r²SCAN with semicore states gives an O atom (bonded to 2 In, 1 Ga and 1 Zn at 1.87 to 2.22 Å) in In-Ga-Zn oxide (amorphous, 3:2:1 metal atomic ratio) (sample 2, generated by quenching, no defect introduced) (remark: such values missed their lab check; a learned potential made the glass) a quadrupole coupling C_Q of ¹⁷O of -1.34 MHz.
HSE06 on r²SCAN geometries predicts that an O atom (bonded to 2 Ga and 1 Zn; 3.86 Å from the defect) at interstitial H (charge +1; as a hydroxyl; nearest metals Zn at 2.4 Å, Zn at 2.5 Å, Zn at 2.5 Å, In at 2.7 Å and Ga at 2.9 Å) in am-InGaZnO4 (remark: such values missed their lab check; a learned potential made the glass) has a quadrupole coupling C_Q of ¹⁷O of 4.86 MHz.
DFT-r2SCAN predicts that an O atom (bonded to 3 Ga; 2.99 Å from the defect) at an O vacancy holding one H (charge +1; as H on metal; the missing O was bonded to 4 Ga; nearest metals Ga at 1.8 Å, Ga at 2.1 Å, Ga at 2.2 Å, Ga at 2.3 Å and Ga at 3.4 Å) in am-Ga2O3 (remark: such values missed their lab check; a learned potential made the glass) has a quadrupole coupling C_Q of ¹⁷O of 5.10 MHz and a field-gradient asymmetry η of 0.38.
DFT-r2SCAN gives an O atom (bonded to 1 In and 3 Zn at 1.91 to 2.22 Å) in In-Ga-Zn oxide (amorphous, 1:3:6 metal atomic ratio) (sample 1, generated by quenching, no defect introduced) (remark: such values missed their lab check; a learned potential made the glass) a quadrupole coupling C_Q of ¹⁷O of -3.53 MHz and a field-gradient asymmetry η of 0.71.
HSE06 on r²SCAN geometries predicts that an O atom (bonded to 2 In and 1 Ga at 1.87 to 2.11 Å) in amorphous indium gallium oxide with an atomic In:Ga ratio of 1:1 (sample 4, generated by quenching, no defect introduced) (remark: such values missed their lab check; a learned potential made the glass) has a quadrupole coupling C_Q of ¹⁷O of 6.69 MHz.
DFT-r2SCAN gives an O atom (bonded to 3 In and 1 Zn; to 4 In without the defect; 3.13 Å from the defect) at an O vacancy holding one H (charge +1; as H on metal; the missing O was bonded to 4 In; nearest metals In at 2.0 Å, In at 2.2 Å, In at 2.8 Å, In at 3.0 Å and In at 3.6 Å) in amorphous In-Zn oxide (In:Zn = 5:1) (remark: such values missed their lab check; a learned potential made the glass; the sign means little, as η is near 1) a quadrupole coupling C_Q of ¹⁷O of 3.75 MHz and a field-gradient asymmetry η of 0.96.
r²SCAN with semicore states predicts that an O atom (bonded to 3 In at 2.07 to 2.16 Å) in amorphous In-Ga-Zn oxide (In:Ga:Zn = 10:1:1) (defect-free, quenched sample 2) (remark: such values missed their lab check; a learned potential made the glass) has a quadrupole coupling C_Q of ¹⁷O of 5.28 MHz.
HSE06 on r²SCAN geometries predicts that an O atom (bonded to 2 Ga and 1 Zn; 3.83 Å from the defect) at an O vacancy holding two H (charge 0; as two H on metals; the missing O was bonded to 2 In and 2 Zn; nearest metals Zn at 2.1 Å, Zn at 2.2 Å, In at 2.2 Å, In at 2.5 Å and Zn at 3.5 Å) in amorphous In-Ga-Zn oxide (In:Ga:Zn = 1:1:2) (remark: such values missed their lab check; a learned potential made the glass) has a quadrupole coupling C_Q of ¹⁷O of 6.21 MHz.
DFT-r2SCAN gives an O atom (bonded to 2 Ga and 1 Zn; 2.93 Å from the defect) at an O vacancy holding two H (charge 0; as two H on metals; the missing O was bonded to 3 Ga; nearest metals Ga at 1.8 Å, Ga at 2.0 Å, Ga at 2.4 Å, Ga at 2.8 Å and Zn at 3.2 Å) in In-Ga-Zn oxide (amorphous, 1:4:1 metal atomic ratio) (remark: such values missed their lab check; a learned potential made the glass) a quadrupole coupling C_Q of ¹⁷O of 4.33 MHz and a field-gradient asymmetry η of 0.78.
DFT-r2SCAN predicts that an O atom (bonded to 2 In and 2 Zn; 2.84 Å from the defect) at an O vacancy holding two H (charge +2; as one H on metal and a hydroxyl; the missing O was bonded to 3 In; nearest metals In at 2.0 Å, In at 2.3 Å, In at 2.6 Å, In at 2.9 Å and In at 3.3 Å) in In-Ga-Zn oxide (amorphous, 5:1:6 metal atomic ratio) (remark: such values missed their lab check; a learned potential made the glass) has a quadrupole coupling C_Q of ¹⁷O of -1.75 MHz and a field-gradient asymmetry η of 0.45.
LAK on r²SCAN geometries predicts that an O atom (bonded to 2 In and 2 Zn; 3.89 Å from the defect) at interstitial H (charge +1; as a hydroxyl; nearest metals Zn at 2.5 Å, Zn at 2.6 Å, Zn at 2.6 Å, Zn at 2.7 Å and Zn at 2.7 Å) in amorphous indium zinc oxide with an atomic In:Zn ratio of 1:1 (remark: such values missed their lab check; a learned potential made the glass; the structure isn't a minimum in HSE06; includes a lasting rearrangement of the glass) has a quadrupole coupling C_Q of ¹⁷O of 1.65 MHz.
DFT-r2SCAN gives an O atom (bonded to 1 In and 2 Ga at 1.82 to 2.11 Å) in In-Ga-Zn oxide (amorphous, 2:2:1 metal atomic ratio) (sample 2, generated by quenching, no defect introduced) (remark: such values missed their lab check; a learned potential made the glass) a quadrupole coupling C_Q of ¹⁷O of 4.74 MHz and a field-gradient asymmetry η of 0.69.
r²SCAN with semicore states predicts that an O atom (bonded to 3 In at 2.09 to 2.15 Å) in In-Ga-Zn oxide (amorphous, 3:1:2 metal atomic ratio) (sample 6, generated by quenching, no defect introduced) (remark: such values missed their lab check; a learned potential made the glass) has a quadrupole coupling C_Q of ¹⁷O of 5.30 MHz.
HSE06 on r²SCAN geometries predicts that an O atom (bonded to 1 In, 1 Ga and 1 Zn at 1.86 to 2.05 Å) in In-Ga-Zn oxide (amorphous, 2:1:1 metal atomic ratio) (sample 3, generated by quenching, no defect introduced) (remark: such values missed their lab check; a learned potential made the glass) has a quadrupole coupling C_Q of ¹⁷O of 6.08 MHz.
DFT-r2SCAN predicts that an O atom (bonded to 1 In and 3 Zn; 3.12 Å from the defect) at an O vacancy (charge 0; the missing O was bonded to 4 Zn; nearest metals Zn at 1.7 Å, Zn at 1.8 Å, Zn at 2.0 Å, Zn at 2.1 Å and Zn at 2.8 Å) in In-Ga-Zn oxide (amorphous, 1:1:4 metal atomic ratio) (remark: such values missed their lab check; a learned potential made the glass) has a quadrupole coupling C_Q of ¹⁷O of -2.91 MHz and a field-gradient asymmetry η of 0.65.
HSE06 on r²SCAN geometries predicts that an O atom (bonded to 2 In and 2 Ga; 2.98 Å from the defect) at an O vacancy (charge 0; the missing O was bonded to 1 In, 1 Ga and 1 Zn; nearest metals Ga at 1.5 Å, Zn at 1.6 Å, In at 2.1 Å, In at 3.2 Å and In at 3.4 Å) in In-Ga-Zn oxide (amorphous, 4:2:3 metal atomic ratio) (remark: such values missed their lab check; a learned potential made the glass; the sign means little, as η is near 1) has a quadrupole coupling C_Q of ¹⁷O of 2.48 MHz.
LAK on r²SCAN geometries predicts that an O atom (bonded to 1 In, 1 Ga and 2 Zn; 2.61 Å from the defect) at an O vacancy holding two H (charge 0; as two H on metals; the missing O was bonded to 3 In and 1 Ga; nearest metals Ga at 1.9 Å, In at 2.3 Å, In at 2.3 Å, In at 2.4 Å and In at 3.5 Å) in In-Ga-Zn oxide (amorphous, 5:1:3 metal atomic ratio) (remark: such values missed their lab check; a learned potential made the glass) has a quadrupole coupling C_Q of ¹⁷O of 3.09 MHz.
DFT-r2SCAN predicts that an O atom (bonded to 1 In, 1 Ga and 1 Zn; 3.96 Å from the defect) at an O vacancy (charge 0; the missing O was bonded to 3 Ga; nearest metals Ga at 1.6 Å, Ga at 1.6 Å, Ga at 2.4 Å, Ga at 3.2 Å and Zn at 3.4 Å) in In-Ga-Zn oxide (amorphous, 1:2:1 metal atomic ratio) (remark: such values missed their lab check; a learned potential made the glass) has a quadrupole coupling C_Q of ¹⁷O of 5.66 MHz and a field-gradient asymmetry η of 0.58.
LAK on r²SCAN geometries gives an O atom (bonded to 1 In and 3 Zn; 2.72 Å from the defect) at an O vacancy (charge +2; the missing O was bonded to 4 Zn; nearest metals Zn at 2.4 Å, Zn at 2.5 Å, Zn at 2.5 Å, Zn at 2.6 Å and Zn at 2.8 Å) in amorphous indium zinc oxide with an atomic In:Zn ratio of 1:3 (remark: such values missed their lab check; a learned potential made the glass) a quadrupole coupling C_Q of ¹⁷O of 1.34 MHz.
DFT-r2SCAN predicts that an O atom (bonded to 2 In and 1 Ga at 1.81 to 2.13 Å) in amorphous indium gallium oxide with an atomic In:Ga ratio of 3:1 (sample 1, generated by quenching, no defect introduced) (remark: such values missed their lab check; a learned potential made the glass) has a quadrupole coupling C_Q of ¹⁷O of 5.08 MHz and a field-gradient asymmetry η of 0.76.
HSE06 on r²SCAN geometries gives an O atom (bonded to 1 In and 2 Ga at 1.85 to 2.28 Å) in In-Ga-Zn oxide (amorphous, 2:1:2 metal atomic ratio) (sample 3, generated by quenching, no defect introduced) (remark: such values missed their lab check; a learned potential made the glass; the sign means little, as η is near 1) a quadrupole coupling C_Q of ¹⁷O of -3.79 MHz.
LAK on r²SCAN geometries gives an O atom (neighbours Ga at 1.85 Å (which has 4 O), In at 2.15 Å (6 O), In at 2.18 Å (6 O); 3.21 Å from the defect) at an O vacancy (charge 0; the missing O was bonded to 2 In and 1 Ga; nearest metals Ga at 1.6 Å, In at 1.9 Å, In at 2.6 Å, In at 3.5 Å and In at 3.7 Å) in In-Ga-Zn oxide (amorphous, 3:1:1 metal atomic ratio) (remark: such values missed their lab check; a learned potential made the glass; it may ionize in a larger cell) a quadrupole coupling C_Q of ¹⁷O of 2.94 MHz and a field-gradient asymmetry η of 0.80.
r²SCAN with semicore states predicts that an O atom (bonded to 1 Ga and 3 Zn at 1.90 to 2.02 Å) in In-Ga-Zn oxide (amorphous, 1:3:2 metal atomic ratio) (sample 3, generated by quenching, no defect introduced) (remark: such values missed their lab check; a learned potential made the glass) has a quadrupole coupling C_Q of ¹⁷O of 3.01 MHz.
r²SCAN with semicore states gives an O atom (bonded to 2 In and 2 Ga at 1.89 to 2.26 Å) in amorphous indium gallium oxide with an atomic In:Ga ratio of 1:5 (sample 2, generated by quenching, no defect introduced) (remark: such values missed their lab check; a learned potential made the glass) a quadrupole coupling C_Q of ¹⁷O of -2.24 MHz.
HSE06 on r²SCAN geometries predicts that an O atom (bonded to 2 Ga and 1 Zn; 3.71 Å from the defect) at interstitial H (charge -1; as a hydroxyl; nearest metals Ga at 2.4 Å, Ga at 2.4 Å, Ga at 2.5 Å, Ga at 2.5 Å and Ga at 2.6 Å) in amorphous gallium zinc oxide with an atomic Ga:Zn ratio of 2:1 (remark: such values missed their lab check; a learned potential made the glass; metals trap two of the electrons, and in HSE06 such forms are almost never as stable as charge +1) has a quadrupole coupling C_Q of ¹⁷O of 4.31 MHz.
LAK on r²SCAN geometries predicts that an O atom (bonded to 2 Ga and 1 Zn; 3.01 Å from the defect) at interstitial H (charge -1; as H on metal; nearest metals Zn at 1.7 Å, Zn at 1.8 Å, Ga at 2.5 Å, Zn at 3.1 Å and Ga at 3.3 Å) in amorphous gallium zinc oxide with an atomic Ga:Zn ratio of 1:1 (remark: such values missed their lab check; a learned potential made the glass; usually not the lowest form at this charge) has a quadrupole coupling C_Q of ¹⁷O of 5.59 MHz.